Compound  Symmetry  Case  Theory  Remark  Result
wurtzite GaN  -  B_Ga–Va_Ga, M_tot = 1 μ_B at q = +2, M_tot = 0 μ_B at q = +1, metastable state at q = +1  HSE06 + one-dimensional multiphonon theory  the same atoms are lower as another defect; the spin is unsure; may be a broken-symmetry spin state; the carrier changes its orbital on the way; such values missed their lab check badly, and real capture can be far faster  σp (direct multiphonon, 300 K, q = +1) 4.7e-18 cm²; σp (direct multiphonon, 150 K, q = +1) 1.2e-18 cm²; σp (direct multiphonon, 450 K, q = +1) 8e-18 cm²; Cp (300 K, direct multiphonon capture, defect charge q = +1 before capture) 4.7e-11 cm³/s; apparent activation energy Eσ for hole capture at charge +1, from the cross-section near 300 K 0.04 eV
CoCp(CO)2 adsorbed on Si0.5Ge0.5(100)-(2×1), with one H on each dimer atom  -  associative (non-dissociative) adsorption at 0.82 nm⁻²  r²SCAN+rVV10  one random arrangement of the alloy  d_min(Co_ads···H_surf), nonbonded 3.15 Å; largest change in cobalt-carbon bond length on adsorption 0.017 Å; largest change in C-C bond length on adsorption 0.011 Å
4H-SiC  P6_3mc, #186  Cu_Si center, 4H polytype, charge +1, spin 1, on the hexagonal site of Si, about C1 symmetry, nucleus: C with 4 Si at 1.88 to 1.89 Å, 2.98 Å from the atom with the most spin  hybrid DFT (HSE06)  -  smallest-magnitude principal value of the ¹³C hyperfine tensor 3.20 MHz; intermediate-magnitude principal value of the ¹³C hyperfine tensor 3.33 MHz; principal ¹³C hyperfine coupling constant of largest magnitude 10.3 MHz; core polarisation term of the ¹³C isotropic HFCC -2.43 MHz
Hf0.5Zr0.5O2:(In,Ta) in the polar Pca2₁ phase, on 3.12% and 3.12% of cation sites respectively  -  no applied stress, random alloy modelled by one Hf15Zr15InTaO64 SQS, single-domain, axis convention: 1 the longest axis, 3 parallel to P on the fluorite-referenced branch  r²SCAN+rVV10  not checked against measurements  piezoelectric tensor component e33 -1.53 C m⁻²; piezoelectric tensor component e31 -1.77 C m⁻²; piezoelectric tensor component e32 -1.65 C m⁻²; piezoelectric tensor component e15 -0.26 C m⁻²; piezoelectric tensor component e24 0.67 C m⁻²